Calculated properties

GGA-PBEsol gives MgCr3VS8 (R3m) a largest on-site spin moment of 2.664 μB.
r²SCAN predicts that an In-for-Ge substitution (In$_{Ge}$) in tetragonal GeTi$_{2}$ (I4/mcm) (1 in 8) has an electronic density of states near the Fermi level (within about 0.4 eV) of 0.654 states/eV per atom.
r2SCAN+SOC gives tetragonal AsBBaIr$_{2}$ (I4mm) an electronic density of states near the Fermi level (within about 0.4 eV) of 0.324 states/eV per atom.
GGA-PBEsol gives the (11-20) surface of MoAlN2 (P3m1) (7.5 Å film) an E$_{surf}$ of 1.4 J/m^2.